Calculated properties

InVSe4 (P2/m), +4.5% shear strain between [001] and [010]
functional: DFT-LDA
net spin moment: 0.00 Bohr magnetons per atom